HSE06 predicts that the (010) OsCsNO<sub>3</sub> surface (Pnma, No. 62) (10.9 Å thick layer) has a calculated direct band gap of 4.283 eV.